DFT results

Q: What does r2SCAN with HSE06 band edges give for an yttrium-on-tantalum antisite defect (Y_{Ta}) in T-YTaO4 (remark: further charges may be stable)?
A: The full width at half maximum of the emission band at 300 K for electron capture at charge -1 is 0.73 eV.

Task: estimate the r2SCAN with HSE06 band edges result for substitutional neodymium on the strontium site (Nd_{Sr}) in tetragonal Sr2MgWO6 (remark: further charges may be stable).
Answer: PL band width W(300 K) for hole capture by the 0 state 0.67 eV

Q: What does r2SCAN with HSE06 band edges give for Ni on Ga's site in AgGaSiS4 (space group I-4) (remark: further charges may be stable)?
A: The full width at half maximum of the emission band at 300 K for electron capture at charge 0 is 0.32 eV.

Q: What does r2SCAN with HSE06 band edges give for substitutional lithium on the strontium site (Li_{Sr}) in SrCa3O4 (space group Pm-3m, no. 221) (remark: further charges may be stable)?
A: The full width at half maximum of the emission band at 300 K for electron capture at charge 0 is 0.60 eV.